| formula | space group | functional | remark | result | measured |
|---|---|---|---|---|---|
| Cu3Mn | Pmmm | MACE-MPA-0 (machine-learned potential) | not the ground state | mean atomic volume 12.6 Å^3/atom | - |
| In5BN6 | P31m | r2SCAN | - | elastic constant C13 104.0 GPa; elastic constant C33 285.9 GPa; elastic constant C44 66.61 GPa; VRH Poisson's ratio 0.307; polycrystalline P-wave velocity 6.119 km s⁻¹; isotropic aggregate VS 3.229 km s⁻¹ | - |
| Ta3MoO6 | R3 | LDA | - | electronic DOS in a window of about ±0.2 eV centered on the Fermi energy 0.565 states/eV per atom | - |
| InGaAl2Sb4 | Pmm2 | PBEsol | - | maximum first-shell Sb–neighbour separation r_max 2.809 Å | - |
| ordered In0.6Ga0.4N | C2/m | r2SCAN | - | calculated minimum direct band gap 1.494 eV | - |
| zinc-blende InSb | - | r2SCAN+D3(BJ) | - | calculated minimum direct band gap 0.184 eV | band gap 0.17 eV (ZnS type, 298 K) |
| ordered Hf0.25Ti0.75O2 | C2/m | PBEsol | - | calculated electronic band gap 1.89 eV | - |
| In3GaAs2Sb2 | R3m | PBE | - | cell length a 4.462 Å; cell length c 43.76 Å; mass density 5.333 g cm⁻³; average nearest-neighbor distance 2.690 Å | - |